Simulation summary

Formula & Symmetry & Case & Theory & Remark & Result \\
\hline
m-ZrO2 & - & Zr interstitial, total magnetic moment 1 μB for q = +1 and 0 μB for q = 0 & r2SCAN & such values missed their lab check & Franck–Condon shift d_FC in charge state +1, from the geometry of charge state 0 0.57 eV; Huang–Rhys factor S for relaxation in charge state +1 from the geometry of charge state 0 13; energy of the effective phonon mode at charge +1, 1D configuration coordinate for the +1/0 transition 30 meV; Franck–Condon shift d_FC in charge state 0, from the geometry of charge state +1 0.52 eV; Huang–Rhys factor S for relaxation in charge state 0 from the geometry of charge state +1 12; energy of the effective phonon mode at charge 0, 1D configuration coordinate for the +1/0 transition 28 meV \\
anatase TiO2 & I4_1/amd & vacancy on the Ti sublattice, total magnetic moment 1 μB for q = -3 and 0 μB for q = -4 & r2SCAN & one charge is never the lowest (negative U); from an extrapolated curve; such values missed their lab check & Franck–Condon shift d_FC in charge state -3, from the geometry of charge state -4 0.90 eV; Huang–Rhys factor S for relaxation in charge state -3 from the geometry of charge state -4 19 \\
rhombohedral Bi2Te3 & R-3m & Ge-for-Te substitution, at the 6c lattice site, which has 3 bismuth and 2 tellurium atoms as neighbours (mean distance 3.36 Å) & r2SCAN+rVV10 with HSE06 band edges & unreliable, as a larger cell changes the relaxation energy greatly; this method missed its lab check on levels & Franck-Condon shift d_FC for capture of an electron by a center of charge +4 0.12 eV; ⟨ħω⟩ (e⁻ capture, initial q = +4) 11 meV \\
ZnSe & - & As-for-Se substitution, total magnetic moment 1 μB for q = 0 and 0 μB for q = -1 & r2SCAN & from an extrapolated curve; such values missed their lab check & Franck–Condon shift d_FC in charge state 0, from the geometry of charge state -1 0.17 eV; Huang–Rhys factor S for relaxation in charge state 0 from the geometry of charge state -1 11 \\
β-Si3N4 & - & complex of a C-for-Si substitution and a Hf-for-Si substitution, total magnetic moment 1 μB for q = -1 and 0 μB for q = -2 & HSE06 & it has rearranged away from the named sites; such values missed their lab check & Franck–Condon shift d_FC in charge state -1, from the geometry of charge state -2 3.03 eV; Franck–Condon shift d_FC in charge state -2, from the geometry of charge state -1 1.69 eV \\
Si & - & complex of Al on a lattice site and Ga on a lattice site, total magnetic moment 0 μB for q = 0 and 1 μB for q = -1 & r2SCAN & such values missed their lab check & Franck–Condon shift d_FC in charge state 0, from the geometry of charge state -1 0.11 eV; Huang–Rhys factor S for relaxation in charge state 0 from the geometry of charge state -1 5.3; energy of the effective phonon mode at charge 0, 1D configuration coordinate for the 0/-1 transition 20 meV; Franck–Condon shift d_FC in charge state -1, from the geometry of charge state 0 0.17 eV; Huang–Rhys factor S for relaxation in charge state -1 from the geometry of charge state 0 6.0; energy of the effective phonon mode at charge -1, 1D configuration coordinate for the 0/-1 transition 28 meV \\
alpha-quartz SiO2 & - & complex of a Zr-for-Si substitution and an O interstitial, total magnetic moment 1 μB for q = +1 and 0 μB for q = 0 & HSE06 & it has rearranged away from the named sites; such values missed their lab check & Franck–Condon shift d_FC in charge state +1, from the geometry of charge state 0 1.81 eV; Franck–Condon shift d_FC in charge state 0, from the geometry of charge state +1 2.94 eV \\
ordered Hf0.5Zr0.5O2 & Pc & Au-for-Hf substitution, total magnetic moment 1 μB for q = 0 and 0 μB for q = -1 & HSE06 & such values missed their lab check & Franck–Condon shift d_FC in charge state 0, from the geometry of charge state -1 1.10 eV; Huang–Rhys factor S for relaxation in charge state 0 from the geometry of charge state -1 30; energy of the effective phonon mode at charge 0, 1D configuration coordinate for the 0/-1 transition 30 meV; Franck–Condon shift d_FC in charge state -1, from the geometry of charge state 0 1.16 eV; Huang–Rhys factor S for relaxation in charge state -1 from the geometry of charge state 0 39; energy of the effective phonon mode at charge -1, 1D configuration coordinate for the 0/-1 transition 25 meV \\